Calculated properties

BaLa3, film, in (11-20) orientation,, about 11 Å thick, with calcium in place of the outermost barium | HSE12s | density of states N(E) averaged over approximately E_F ± 0.2 eV: 1.356 states/eV per atom